First-principles data

amorphous In-Ga-O with In:Ga = 1:2, O atom (bonded to 1 In and 2 Ga; 2.75 Å from the defect) at an O vacancy holding one H (charge +1; as H on metal; the missing O was bonded to 3 Ga; nearest metals Ga at 1.7 Å, Ga at 1.9 Å, Ga at 2.2 Å, In at 3.2 Å and Ga at 3.7 Å)
functional: r2SCAN
remark: such values missed their lab check; a learned potential made the glass; includes a lasting rearrangement of the glass
¹⁷O quadrupolar coupling constant C_Q: 5.12 MHz
asymmetry parameter η of the electric field gradient tensor: 0.46

a-InGaZnO (In:Ga:Zn = 2:1:3), Zn atom (bonded to 4 O at 1.90 to 2.03 Å), quenched structure 5, no defects
functional: LAK on r2SCAN geometries
remark: such values missed their lab check; a learned potential made the glass
⁶⁷Zn quadrupolar coupling constant C_Q: 12.6 MHz

hexagonal tantalum nitride (P-62m, No. 189), cleavage along the (10-10) plane, ε-phase, cleavage through a 1.50 Å interlayer gap giving mixed Ta–N and pure Ta terminations
functional: r2SCAN
remark: not checked against measurements; r2SCAN probably overstates the clean faces' magnetism; may depend on the slab's thickness
relaxed work of separation W_sep in the 1×1 surface cell (both surfaces combined): 6.52 J/m2

rutile (titanium dioxide), Re_Ti, spin magnetic moments of 0 and 1 μB in charge states +3 and +2, respectively
functional: HSE06
remark: depends on the cell's size; such values missed their lab check
relaxation energy in charge state +3, from the equilibrium geometry of charge state +2: 1.01 eV
electron–phonon coupling strength (Huang–Rhys factor) in charge state +3, from the geometry of charge state +2: 19
energy of the effective phonon mode at charge +3, 1D configuration coordinate for the +3/+2 transition: 47 meV
relaxation energy in charge state +2, from the equilibrium geometry of charge state +3: 0.97 eV
electron–phonon coupling strength (Huang–Rhys factor) in charge state +2, from the geometry of charge state +3: 19
energy of the effective phonon mode at charge +2, 1D configuration coordinate for the +3/+2 transition: 43 meV

HI on Si-terminated tetragonal MoSi₂(112) with 5.6 preadsorbed I atoms per nm², periodic surface cell of 1.24 square nanometres
functional: RPBE//rev-vdW-DF2
remark: the same calculation in rev-vdW-DF2 missed its lab check on clean surfaces; the surface itself rearranges; an adsorbed state may be short-lived; the search may have missed a lower arrangement of the layer
shift in adsorption energy vs. the clean surface (positive if weaker): 0.03 eV

bare bixbyite Sc2O3(111), reaction Sc* + H(Me2amd)(g) → Sc(Me2amd)* + H* (on O) (Me2amd = N,N'-dimethylacetamidinate) at a top Sc atom (originally bonded to 5 O), 1.67 nm² cell
functional: RPBE//r2SCAN+rVV10
remark: not checked against measurements; a state may be metastable
energy of reaction for ligand uptake: -0.26 eV

a-InGaZnO (In:Ga:Zn = 3:2:1), O atom (bonded to 1 In, 1 Ga and 1 Zn; 3.19 Å from the defect) at an O vacancy (charge +2; the missing O was bonded to 1 In, 1 Ga and 2 Zn; nearest metals In at 2.2 Å, Zn at 2.3 Å, Ga at 2.5 Å, Zn at 2.6 Å and In at 3.6 Å)
functional: HSE06 on r2SCAN geometries
remark: such values missed their lab check; a learned potential made the glass; includes a lasting rearrangement of the glass; the sign means little, as η is near 1
¹⁷O quadrupolar coupling constant C_Q: 5.01 MHz

α-cristobalite SiO2(101) with 4.9 single silanols per nm², band of the symmetric O-H stretch of hydrogen-bonded OH2 bonded to La (one mode per cell) at the reacting site before the step La-O-H* + HfCl4 → La-O-HfCl3* + HCl (earlier: LaCp3 binds at O-H and loses Cp as CpH, then H2O replaces the grafted group's Cp with OH, releasing CpH (twice)), 1.6 nm² cell
functional: PBEsol
remark: not checked against measurements; other bonds also changed, which the equation doesn't show; rough, from few k-points
sum of the two in-plane components of the infrared intensity per cell: 55 km/mol

HfZrO4 (Pc), W on Hf's site next to Y on Zr's site, polar orthorhombic phase, Hf and Zr in alternate (001) planes, charge -1, spin 1, about C1 symmetry, nucleus: W with 7 O at 1.96 to 2.28 Å, part of the defect and with the most spin
functional: r2SCAN on HSE06 geometries
integrated spin magnetization in the atom's Voronoi volume: 1.464 electrons

ZB gallium arsenide, (Hᵢ–O_As) defect complex, spin magnetic moments of 0 and 1 μB in charge states +2 and +1, respectively
functional: r2SCAN + one-dimensional multiphonon theory with HSE06 coupling
remark: one charge is never the lowest (negative U); one vibration describes it poorly; such values missed their lab check badly, and real capture can be far faster
direct non-radiative multiphonon capture cross-section for holes at 300 K, defect initially in charge state +1: 2.1e-16 cm²

interstitial C atom close to the interface between SiO₂ and 4H-SiC(11-20), 1.3 Å into the amorphous SiO2 from interface 2, bonded to 1 C + 1 H + 1 O + 1 Si at charge +2, bonded to 1 O + 2 Si at charge -2
functional: HSE06
remark: one site in one model; shallow levels aren't counted; the defect moves or rebonds away from this site
favored charge state with the Fermi energy at the 4H-SiC VBM: 2 e
stable charge q for a Fermi energy at the 4H-SiC conduction-band edge: 0.00 e

bare (110)-oriented tungsten surface, C atom (bonded to 2 H, C and Ru, and to W of the surface) of intact adsorbed RuCpEt(CO)2, adsorbate coverage of 0.88 per nm²
functional: r2SCAN ΔSCF on r2SCAN+rVV10 geometries
remark: its lab check passed, but had no case like this
C 1s binding energy (referenced to the Fermi level, calibrated to one measured line): 283.99 eV